| formula | symmetry | system | functional | result |
|---|---|---|---|---|
| PtGe2 | Pnnm | (110) surface, ending in Ge over Ge and 2 Pt | r²SCAN | shift of the outer Ge atoms toward the vacuum, relative to the slab midplane -0.65 Å |
| RbYTe2 (10-10) | P63/mmc | Rb (out of RbTe2) termination above 2 Te (out of RbTe2) and 2 Y | r2SCAN+rVV10 | shift of the outer Rb atoms toward the vacuum, relative to the slab midplane 0.04 Å |
| Ba3SiO5 | I4/mcm | (101) surface, ending in half a plane of O over O and Ba | r²SCAN | shift of the outer O atoms toward the vacuum, relative to the slab midplane -0.36 Å |
| Sc2SbTe (10-10) | P63/mmc | Te (out of Sc2Te) termination above 2 Sc (out of Sc2Te) and 2 Sb | r2SCAN+rVV10 | shift of the outer Te atoms toward the vacuum, relative to the slab midplane -0.11 Å |
| Mn5Ga2B2 (100) | Cmce | Ga termination above 2 Mn | r²SCAN | shift of the outer Ga atoms toward the vacuum, relative to the slab midplane -0.06 Å |
| BiCrO4F | C2/m | (110) surface, ending in half a plane of O over half a plane of O and Cr | r²SCAN | shift of the outer O atoms toward the vacuum, relative to the slab midplane -0.03 Å |
| Rb3Au7 (010) | Cmmm | half a layer of Au termination above Rb | r²SCAN | shift of the outer Au atoms toward the vacuum, relative to the slab midplane -0.10 Å |
| Ho2In (10-10) | P63/mmc | HoIn termination above 2 Ho | r²SCAN | shift of the outer Ho atoms toward the vacuum, relative to the slab midplane -0.04 Å; shift of the outer In atoms toward the vacuum, relative to the slab midplane -0.12 Å |
| Ca2GeB2O7 (100) | P-421m | O termination above Ca | r²SCAN | shift of the outer O atoms toward the vacuum, relative to the slab midplane 0.03 Å |
| Zr3IrS (130) | Cmcm | ZrIr termination above 2 Zr | r²SCAN | shift of the outer Zr atoms toward the vacuum, relative to the slab midplane -0.32 Å; shift of the outer Ir atoms toward the vacuum, relative to the slab midplane -0.30 Å |
| CrV3Se6 (03-1) | P-1 | CrV3Se6 termination above CrV3Se6 | r²SCAN | shift of the outer Cr atoms toward the vacuum, relative to the slab midplane -0.27 Å |
| Y4Rh9Ge5 | R-3m | (0001) surface, ending in half a plane of Ge over Y | r²SCAN | shift of the outer Ge atoms toward the vacuum, relative to the slab midplane -0.12 Å |
| SrIrPdGaSn | P4/nmm | (100) surface, ending in SrIrPdGaSn over SrIrPdGaSn | r²SCAN | shift of the outer Sr atoms toward the vacuum, relative to the slab midplane -0.09 Å; shift of the outer Ir atoms toward the vacuum, relative to the slab midplane -0.31 Å; shift of the outer Pd atoms toward the vacuum, relative to the slab midplane -0.30 Å; shift of the outer Ga atoms toward the vacuum, relative to the slab midplane 0.24 Å; shift of the outer Sn atoms toward the vacuum, relative to the slab midplane 0.21 Å |
| Tl6TeO6 (10-11) | R-3 | Tl termination above TlO | r²SCAN | shift of the outer Tl atoms toward the vacuum, relative to the slab midplane -0.10 Å |
| Eu2Ge (001) | Pnma | Eu termination above Ge | r²SCAN | shift of the outer Eu atoms toward the vacuum, relative to the slab midplane -0.11 Å |
| BaSn(AsO4)2 (11-2) | C2/m | O termination above O and O | r²SCAN | shift of the outer O atoms toward the vacuum, relative to the slab midplane -0.20 Å |